DFT results

| crystal | space group | system | functional | remark | C_Q(⁶⁹Ga) [MHz] | atomic spin population (Voronoi partitioning) [electrons] |
|---|---|---|---|---|---|---|
| beta-Ga2O3 | - | Li_Ga-Fe_Ga, charge 0, spin 5/2, on the Ga site with 4 O at a mean 1.84 Å and the Ga site with 6 O at a mean 2.00 Å, about C1 symmetry, nucleus: Ga with 6 O at 1.92 to 2.09 Å, 5.61 Å from the atom with the most spin | DD-PBE0 on HSE06 geometries | - | 13.7 | -0.006 |
| wurtzite GaN | P63mc | B on Ga's site next to Mn on Ga's site, charge -1, spin 5/2, about C1 symmetry, nucleus: Ga with 4 N at 1.90 to 1.97 Å, 3.2 Å from the atom with the most spin | PBEsol on HSE06 geometries | - | -11.6 | 0.015 |
| monoclinic ZrO2 | P21/c | Ga on Zr's site next to Si on Zr's site, charge 0, spin 1/2, about C1 symmetry, nucleus: Ga with 6 O at 1.92 to 2.10 Å, part of the defect, 4.93 Å from the atom with the most spin | PBEsol on HSE06 geometries | a lower, rearranged state exists | 20.0 | 0.000 |
| InGaZnO4 | P2/m | Re on Ga's site, Ga and Zn ordered in rows, charge +1, spin 3/2, about C1 symmetry, nucleus: Ga with 4 O at 1.88 to 1.92 Å, 3.18 Å from the atom with the most spin | DD-PBE0 on HSE06 geometries | - | -11.9 | 0.012 |
| bixbyite In2O3 | Ia-3 | C on O's site next to Ga on In's site, charge +3, spin 1/2, on the In site with 6 O at a mean 2.19 Å, about C1 symmetry, nucleus: Ga with 3 O at 1.85 to 1.86 Å and 1 C at 1.91 Å, part of the defect, 3.31 Å from the atom with the most spin | PBEsol on HSE06 geometries | probably depends on the cell's size | 37.2 | 0.016 |